## orthorhombic Ta2FeGe6 [Immm, orthorhombic]
r2SCAN results
shear modulus G: 105 GPa
Young's modulus: 251 GPa

## cubic Cs8PdI6 [Fm-3m, cubic]
r²SCAN+rVV10 results
shear modulus G: 4 GPa
Young's modulus: 10 GPa

## rhombohedral Ca2MgSn2S5 [R-3m, rhombohedral]
r²SCAN+rVV10 results
shear modulus G: 36 GPa
Young's modulus: 92 GPa

## orthorhombic BaPtIn [Pnma, orthorhombic]
r²SCAN+rVV10 results
shear modulus G: 20 GPa
Young's modulus: 53 GPa